{"compound": "ScInS3", "space_group": "P2/m", "method": "HSE", "formation energy [eV atom⁻¹]": -1.11}
{"compound": "InCdGaF6", "space_group": "P312, #149", "method": "vdW-DF-cx", "remark": "doubtful: it includes the strain energy of another functional's geometry", "formation energy [eV atom⁻¹]": -2.25}
{"compound": "ferroelectric LiNbO3", "space_group": "R3c", "method": "GGA-PBEsol", "formation energy [eV atom⁻¹]": -2.68, "observed": "formation enthalpy = -1338 kJ/mol"}
{"compound": "Mg4Pt2PdCu", "space_group": "R-3m", "method": "GGA-PBEsol", "formation energy [eV atom⁻¹]": -0.62}
{"compound": "HfZrVTe6", "space_group": "R3, #146", "method": "rVV10", "formation energy [eV atom⁻¹]": -0.60}
{"compound": "VPd5As", "space_group": "P4/mmm", "method": "HSE", "remark": "doubtful: the cell isn't fully relaxed", "formation energy [eV atom⁻¹]": -0.59}
{"compound": "Ni2Se3", "space_group": "P21/m", "method": "r²SCAN", "formation energy [eV atom⁻¹]": -0.31}
{"compound": "Cd3Zn3S2Te4", "space_group": "P3m1", "method": "SCAN+rVV10", "formation energy [eV atom⁻¹]": -0.51}
{"compound": "BaNb4O6", "space_group": "P4/mmm, #123", "method": "HSE", "remark": "doubtful: it includes the strain energy of another functional's geometry", "formation energy [eV atom⁻¹]": -2.58}
{"compound": "K5VO5", "space_group": "C2/c", "method": "PBE+U", "formation energy [eV atom⁻¹]": -1.92}
{"compound": "Al5N3P2", "space_group": "I4/mmm, #139", "method": "HSE", "remark": "doubtful: it includes the strain energy of another functional's geometry", "formation energy [eV atom⁻¹]": -0.43}
{"compound": "Y3Co2In4", "space_group": "P-6, #174", "method": "r²SCAN+rVV10", "formation energy [eV atom⁻¹]": -0.42}
{"compound": "Rh2Pd2SbAs", "space_group": "P4mm", "method": "vdW-DF-cx", "remark": "doubtful: it includes the strain energy of another functional's geometry", "formation energy [eV atom⁻¹]": -0.33}
{"compound": "Mn5W4", "space_group": "P-3m1, #164", "method": "MS-PBEl", "remark": "doubtful: it includes the strain energy of another functional's geometry", "formation energy [eV atom⁻¹]": 0.14}
{"compound": "TiCo2Al5", "space_group": "I4/mmm, #139", "method": "r²SCAN+rVV10", "formation energy [eV atom⁻¹]": -0.48}
{"compound": "ordered Ta0.5Nb0.5As", "space_group": "Pc, #7", "method": "PET-MAD-S 1.6 (machine-learned potential)", "formation energy [eV atom⁻¹]": -0.71}